Calculated properties

| compound | symmetry | functional | remark | energy relative to the composition-weighted average of CdHg3S3Se and CdMg3S3Se in their Amm2 forms [meV per atom] |
|---|---|---|---|---|
| CdMg2HgS3Se | #38 | HSE06 hybrid DFT | doubtful: it includes the strain energy of another functional's geometry | 4.115 |